DFT results

hydroxylated monoclinic HfO2(-111), with 2.3 terminal OH and 2.3 bridging OH per nm², band of the O-H stretch of OH bonded to two Hf (one mode per cell) at the reacting site after the step O-H* + HfCl4 → O-HfCl3* + HCl, 1.3 nm² cell | DFT-PBEsol (remark: the product may have lower forms) | mean bond length ⟨r⟩ of the stretching bonds 0.974 Å